Formula	Space group	Method	Result
Ag5In2	Cccm	DFT (r2SCAN)	principal EFG component V$_{zz}$ at the In site -7.17 ×10²¹ V/m²; quadrupole asymmetry parameter for indium 0.60; size of the In NMR quadrupolar coupling C$_{Q}$ 134 MHz; max. NQR freq. (In) 21.6 MHz
Sn(SH)I	C2/m	r²SCAN+rVV10	principal EFG component V$_{zz}$ at the Sn site 8.95 ×10²¹ V/m²; quadrupole asymmetry parameter for tin 0.63; principal EFG component V$_{zz}$ at the H site 2.11 ×10²¹ V/m²; quadrupole asymmetry parameter for hydrogen 0.00; size of the H NMR quadrupolar coupling C$_{Q}$ 0.146 MHz; max. NQR freq. (H) 0.109 MHz
Nb$_{6}$InSn	Pm$\bar{3}$	DFT (r2SCAN)	principal EFG component V$_{zz}$ at the Nb site 7.03 ×10²¹ V/m²; quadrupole asymmetry parameter for niobium 0.05; size of the Nb NMR quadrupolar coupling C$_{Q}$ 54.4 MHz; max. NQR freq. (Nb) 9.06 MHz; principal EFG component V$_{zz}$ at the In site 0.00 ×10²¹ V/m²; principal EFG component V$_{zz}$ at the Sn site 0.00 ×10²¹ V/m²
Co$_{3}$NiSb$_{12}$	R$\bar{3}$	DFT (r2SCAN)	principal EFG component V$_{zz}$ at the Co site -1.81 ×10²¹ V/m²; quadrupole asymmetry parameter for cobalt 0.35; size of the Co NMR quadrupolar coupling C$_{Q}$ 18.4 MHz; max. NQR freq. (Co) 3.90 MHz; principal EFG component V$_{zz}$ at the Ni site -1.66 ×10²¹ V/m²; quadrupole asymmetry parameter for nickel 0.00
FeCu$_{5}$	Amm2	DFT (r2SCAN)	principal EFG component V$_{zz}$ at the Fe site -5.21 ×10²¹ V/m²; quadrupole asymmetry parameter for iron 0.17
CsBiP$_{2}$S$_{6}$	P2$_{1}$	r²SCAN+rVV10	principal EFG component V$_{zz}$ at the Cs site -3.77 ×10²¹ V/m²; quadrupole asymmetry parameter for cesium 0.69; size of the Cs NMR quadrupolar coupling C$_{Q}$ 0.312 MHz; max. NQR freq. (Cs) 0.064 MHz; principal EFG component V$_{zz}$ at the Bi site -12.6 ×10²¹ V/m²; quadrupole asymmetry parameter for bismuth 0.70
Sc6Ag5Zn	Cmmm	DFT (r2SCAN)	principal EFG component V$_{zz}$ at the Zn site 0.55 ×10²¹ V/m²; quadrupole asymmetry parameter for zinc 0.48; size of the Zn NMR quadrupolar coupling C$_{Q}$ 1.62 MHz; max. NQR freq. (Zn) 0.467 MHz
La$_{3}$Co$_{2}$Ge$_{3}$	Cmcm	DFT (r2SCAN)	principal EFG component V$_{zz}$ at the Co site 3.50 ×10²¹ V/m²; quadrupole asymmetry parameter for cobalt 0.91; size of the Co NMR quadrupolar coupling C$_{Q}$ 35.6 MHz; max. NQR freq. (Co) 6.94 MHz